Calculated properties

CoZnAgF6 in Cc was studied in r²SCAN+U, where its shear modulus μ equals 14.3 GPa, its Young's modulus E equals 39.4 GPa, its Poisson's ratio (μ) equals 0.38, its crystal density equals 4.78 g/cm³, its bulk modulus under hydrostatic loading equals 46.1 GPa and its AU equals 1.7.
Pd2GdSi in Pnma was studied in r2SCAN meta-GGA, where its shear modulus μ equals 47.1 GPa, its Young's modulus E equals 126 GPa, its Poisson's ratio (μ) equals 0.34, its crystal density equals 9.28 g/cm³, its bulk modulus under hydrostatic loading equals 131 GPa and its AU equals 0.20.
InCoTiHf in P4mm was studied in r2SCAN meta-GGA, where its shear modulus μ equals 50.3 GPa, its Young's modulus E equals 133 GPa, its Poisson's ratio (μ) equals 0.32, its crystal density equals 9.51 g/cm³, its bulk modulus under hydrostatic loading equals 123 GPa and its AU equals 1.3.
Within r2SCAN meta-GGA, Sc4YAs5 in Immm is found to have a shear modulus μ of 59.3 GPa, a Young's modulus E of 146 GPa, a Poisson's ratio (μ) of 0.23, a crystal density of 4.99 g/cm³, a bulk modulus under hydrostatic loading of 88.8 GPa and an AU of 0.37.
Within r2SCAN meta-GGA, Bi2Pd7La in I4/mmm is found to have a shear modulus μ of 28.1 GPa, a Young's modulus E of 77.6 GPa, a Poisson's ratio (μ) of 0.38, a crystal density of 10.8 g/cm³, a bulk modulus under hydrostatic loading of 110 GPa and an AU of 1.6.
MnCrCaP2 in I-4m2 was studied in r2SCAN meta-GGA, where its shear modulus μ equals 32.6 GPa, its Young's modulus E equals 82.3 GPa, its Poisson's ratio (μ) equals 0.26, its crystal density equals 3.94 g/cm³, its bulk modulus under hydrostatic loading equals 54.5 GPa and its AU equals 1.3.
When Tl5Te3 (I4/mcm) is measured, the density is 9.29 g/cm³ (Cr5B3 type, X-ray density, X-ray diffraction). Within r²SCAN+rVV10, Tl5Te3 in I4/mcm is found to have a shear modulus μ of 14.6 GPa, a Young's modulus E of 38.0 GPa, a Poisson's ratio (μ) of 0.30, a crystal density of 9.20 g/cm³, a bulk modulus under hydrostatic loading of 32.1 GPa and an AU of 0.72.
Ir4SmB4 in P42/n was studied in r2SCAN meta-GGA, where its shear modulus μ equals 80.7 GPa, its Young's modulus E equals 219 GPa, its Poisson's ratio (μ) equals 0.35, its crystal density equals 13.8 g/cm³, its bulk modulus under hydrostatic loading equals 247 GPa and its AU equals 0.63.
Pd3NiZr3As4 in Pm was studied in r2SCAN meta-GGA, where its shear modulus μ equals 59.2 GPa, its Young's modulus E equals 155 GPa, its Poisson's ratio (μ) equals 0.31, its crystal density equals 8.12 g/cm³, its bulk modulus under hydrostatic loading equals 135 GPa and its AU equals 0.17.
Within r²SCAN+rVV10, NbBa3As3O in Pnma is found to have a shear modulus μ of 16.8 GPa, a Young's modulus E of 44.5 GPa, a Poisson's ratio (μ) of 0.32, a crystal density of 4.89 g/cm³, a bulk modulus under hydrostatic loading of 41.3 GPa and an AU of 1.5.
Zn4ScY3 in R-3m was studied in r2SCAN meta-GGA, where its shear modulus μ equals 39.7 GPa, its Young's modulus E equals 99.7 GPa, its Poisson's ratio (μ) equals 0.26, its crystal density equals 5.49 g/cm³, its bulk modulus under hydrostatic loading equals 68.4 GPa and its AU equals 0.52.
W3TiB4 in Pmm2 was studied in r2SCAN meta-GGA, where its shear modulus μ equals 225 GPa, its Young's modulus E equals 549 GPa, its Poisson's ratio (μ) equals 0.22, its crystal density equals 13 g/cm³, its bulk modulus under hydrostatic loading equals 326 GPa and its AU equals 0.11.